monoclinic La₂Pt₄B (space group P2₁/m, no. 11), spin polarisation off
functional: r²SCAN
mass per unit volume: 12.58 g cm⁻³
atomisation energy per atom: 6.31 eV/atom
electronic density of states at the Fermi level N(EF): 0.361 per eV per atom

rhombohedral Li₂Ag₂Ge (space group R3̄m, no. 166)
functional: r²SCAN
mass per unit volume: 6.37 g cm⁻³
decomposition energy ΔEd (compound minus competing phases): 53 meV atom⁻¹
atomisation energy per atom: 2.76 eV/atom
electronic density of states at the Fermi level N(EF): 0.22 per eV per atom

hexagonal OsSb (space group P6₃/mmc, no. 194)
functional: r²SCAN
mass per unit volume: 13.09 g cm⁻³
decomposition energy ΔEd (compound minus competing phases): 354 meV atom⁻¹
atomisation energy per atom: 5.02 eV/atom
electronic density of states at the Fermi level N(EF): 0.50 per eV per atom

monoclinic Sr₂(O₂)F₂ (space group C2/m, no. 12)
functional: r²SCAN
mass per unit volume: 4.12 g cm⁻³
decomposition energy ΔEd (compound minus competing phases): 73 meV atom⁻¹
atomisation energy per atom: 4.93 eV/atom

cubic Li₃Ag (space group Fm3̄m, no. 225)
functional: r²SCAN
mass per unit volume: 3.20 g cm⁻³
decomposition energy ΔEd (compound minus competing phases): -1 meV atom⁻¹
atomisation energy per atom: 2.01 eV/atom
electronic density of states at the Fermi level N(EF): 0.34 per eV per atom

Ti5Si4 (space group Pnma)
functional: GGA-PBEsol
mass per unit volume: 4.39 g cm⁻³
decomposition energy ΔEd (compound minus competing phases): -17 meV atom⁻¹
electronic density of states at the Fermi level N(EF): 0.54 per eV per atom
experiment: Ti5Si4 (tetragonal, P41212): density 4.25 g/cm³

orthorhombic BaTm₂Te₄ (space group Pnma, no. 62)
functional: r2SCAN+rVV10
mass per unit volume: 6.79 g cm⁻³
decomposition energy ΔEd (compound minus competing phases): -42 meV atom⁻¹

rhombohedral ScInTe₃ (space group R3m, no. 160)
functional: r²SCAN
mass per unit volume: 5.29 g cm⁻³
decomposition energy ΔEd (compound minus competing phases): 11 meV atom⁻¹
atomisation energy per atom: 3.59 eV/atom